First-principles data

When Li incorporated on the Cu sublattice in Cu₂GaAlTe₄ (space group I4̄2m) (1 out of 8) is calculated with r2SCAN, the lattice constant a is 6.048 Å, the lattice constant c is 12.09 Å, the mean distance from the doped site to its 4 nearest neighbours is 2.662 Å and the change in volume per atom is 0.863 %. We ran r2SCAN on BaIr₂BAs (space group I4mm) and found that its density of states within about 0.4 eV of the Fermi level is 0.311 states/eV per atom.